First-principles data

| compound | symmetry | case | theory | remark | result |
|---|---|---|---|---|---|
| Hf₂MoPd | Cmmm, #65 | - | HSE06 hybrid DFT | - | computed bandgap 0.00 eV |
| CsNdS₂ | P6₃/mmc, #194 | -3% biaxial strain in the (0001) plane | PBEsol+SOC | - | largest atomic spin magnetic moment 2.857 μ_B; max. abs. orbital moment on a single atom 1.904 μ_B |
| BeCaSnSiP₄ | I4̄, #82 | - | DFT (PBEsol) | - | elastic stiffness coefficient c33 110.8 GPa; elastic stiffness coefficient c44 0.53 GPa; Poisson's ratio from the Hill-averaged bulk and shear moduli 0.455 |
| RuTiAl | I4mm | - | r2SCAN meta-GGA | - | cell volume per atom 14.7 Å^3/atom |
| Zr₄GeSi | I422, #97 | -1.5% biaxial strain in the (100) plane | HSE06 hybrid DFT | - | lowest optical phonon frequency at Γ (imaginary shown as negative) 140.8 cm^-1 |
| TaZrWSi6 | Fmm2 | - | r2SCAN meta-GGA | - | bulk resistivity at room temperature 23.8 micro-ohm cm |
| SrHgIn₂Ge | I4mm, #107 | -2.4% biaxial strain in the (110) plane, other dimensions held | mBEEF | - | density of states within about 0.2 eV of the Fermi energy 0.290 states/eV per atom; elastic strain energy 10.37 meV per atom; mean in-plane stress (negative in compression) -2.617 GPa |
| Cd₄Se₃S | Amm2, #38 | - | Stillinger-Weber (force field) | - | cell volume per atom 29.3 Å^3/atom |
| SrTlO₆I | P312, #149 | - | DFT-LDA | - | mean clamped-ion dielectric constant 3.824; long-wavelength index of refraction (isotropic average) 1.956 |
| La₇In | Fm3̄m, #225 | - | SevenNet-0 (machine-learned potential) | - | enthalpy of formation -0.12 eV atom⁻¹ |
| InLa₂Zn₃Al₄ | P4̄m2, #115 | - | DFT (PBEsol) | - | density of states within about 0.2 eV of the Fermi energy 0.287 states/eV per atom; polycrystalline shear modulus in the Voigt-Reuss-Hill approximation 50.49 GPa; VRH Young's modulus 124.2 GPa; elastic stiffness coefficient c11 132.4 GPa; elastic stiffness coefficient c12 33.71 GPa; elastic stiffness coefficient c13 58.72 GPa |
| TlCu₃S₂ | C2/m, #12 | - | r2SCAN meta-GGA | - | maximum zone-centre phonon frequency ω_max of the modelled cell 328.4 cm^-1 |
| Cd₄BeSeTe₄ | I4̄m2, #119 | - | DFT (PBEsol) | - | cell volume per atom 30.3 Å^3/atom |
| SrPd2SnP | I4mm | - | DFT (PBEsol) | - | cell volume per atom 20.1 Å^3/atom |
| Hg₅SSe₄ | I4̄, #82 | - | PET-OMat-S (machine-learned potential) | without LO-TO splitting | highest Γ-point phonon frequency 220 cm^-1 |
| PbSnSe2 | P4/mmm | +1.6% biaxial strain in the (001) plane, other dimensions held | BEEF-vdW | - | lowest optical phonon frequency at Γ (imaginary shown as negative) -75.34 cm^-1 |
| Cs2KRbPt2C4 | Cm | - | DFT (PBEsol) | doubtful: differences from other cells or methods may come from unequal k-meshes, smearings or other settings | maximum zone-centre phonon frequency ω_max of the modelled cell 1809 cm^-1 |
| BiSeO | I4/mmm, #139 | -1% uniaxial strain along [001] | BLYP | - | computed bandgap 0.41 eV |
| LiInMn₂Sn₂ | Imma, #74 | - | BEEF-vdW | - | density of states within about 0.4 eV of the Fermi energy 0.602 states/eV per atom; largest atomic spin magnetic moment 3.438 μ_B |
| Mo₂CuAl₉ | P312, #149 | - | r2SCAN+SOC | - | enthalpy of formation -0.19 eV atom⁻¹ |
| Ba₂Hg₃Ga | Pmm2, #25 | - | DFT (PBEsol) | without LO-TO splitting | highest Γ-point phonon frequency 141 cm^-1 |
| potassium hexafluoroplatinate(V) (KPtF₆) | R3̄, #148 | - | r2SCAN meta-GGA | - | enthalpy of formation -1.92 eV atom⁻¹ |
| Ca₂AgPt₃ | R3̄m, #166 | - | DFT (PBEsol) | - | lowest optical phonon frequency at Γ (imaginary shown as negative) 61.86 cm^-1 |
| TiNi2 | Cmcm | +2% uniaxial strain along [010], other dimensions held | HSE06 hybrid DFT | - | lowest optical phonon frequency at Γ (imaginary shown as negative) 78.33 cm^-1 |